DFT results

With DFT-LDA, we obtain for a sheet of W2N3 in P63/mmc (3 layers) a WF of 7.4 eV.